Calculated properties

Al<sub>2</sub>PSb in P-4m2, #115, -2.4% strain applied along the [100] axis by DFT (PBE) -> lowest optical-branch frequency at the BZ center (negative for an imaginary mode) 95.89 cm-1
LiSn2As2 in R-3m by PET-MAD-S 1.6 (machine-learned potential) -> lowest optical-branch frequency at the BZ center (negative for an imaginary mode) 36.45 cm-1
Ge<sub>3</sub>Si<sub>2</sub>C in I-4m2, #119 by SevenNet-l3i5 (machine-learned potential) -> lowest optical-branch frequency at the BZ center (negative for an imaginary mode) 82.55 cm-1
WGeC<sub>2</sub> in P3m1, #156 by PET-OMat-S (machine-learned potential) -> lowest optical-branch frequency at the BZ center (negative for an imaginary mode) 93.88 cm-1
Cd<sub>2</sub>SeTe in R3m, #160, +3% (0001) biaxial strain, out-of-plane dimension fixed by vdW-DF2 -> lowest optical-branch frequency at the BZ center (negative for an imaginary mode) 32.28 cm-1
HgPbSeTe in R3m by PET-MAD-S 1.6 (machine-learned potential) -> lowest optical-branch frequency at the BZ center (negative for an imaginary mode) 16.18 cm-1
Pd<sub>3</sub>Au in Pm-3m, #221, cell parameters taken from Ag<sub>3</sub>Au by DFT (PBE) -> lowest optical-branch frequency at the BZ center (negative for an imaginary mode) 87.22 cm-1
cubic Laves phase ZrIr<sub>2</sub> by DFT (PBEsol) -> lowest optical-branch frequency at the BZ center (negative for an imaginary mode) -81.88 cm-1
Mg<sub>2</sub>SiO<sub>4</sub> in P-3m1, #164, +1% strain applied along the [0001] axis by rigid-ion Morse (force field) -> lowest optical-branch frequency at the BZ center (negative for an imaginary mode) 105.7 cm-1
Ba<sub>2</sub>Hf<sub>2</sub>P<sub>3</sub>F<sub>3</sub> in P-6m2, #187 by PET-MAD-S 1.6 (machine-learned potential) -> lowest optical-branch frequency at the BZ center (negative for an imaginary mode) 16.77 cm-1
BaCa2S3 in P-3m1 by DFT (PBEsol) -> lowest optical-branch frequency at the BZ center (negative for an imaginary mode) 87.15 cm-1, direction-averaged optical dielectric constant 5.288
HfSe<sub>2</sub>, ultrathin sheet, in-plane uniaxial ε = +2.4%, ⊥ shortest lattice translation by r2SCAN meta-GGA -> lowest optical-branch frequency at the BZ center (negative for an imaginary mode) 99.57 cm-1